First-principles data

Q: What does PBEsol on rescaled r2SCAN geometries give for migration of the phosphorus interstitial in tetragonal Ti2N [#136] (at the energy minimum P displaces one N atom and sits on its lattice site) (remark: not checked against measurements; the lowest interstitial has a host atom off its site, which may take a high barrier to reach; in the undisturbed crystal it would dissolve less, bind to vacancies more strongly and perhaps move faster; a lower path may have been missed; reaching this path from the most stable site may cost more)?
A: The migration energy Em along [001] excluding zero-point energy is 0.51 eV and the Em along [001] (incl. r2SCAN ZPE) is 0.49 eV.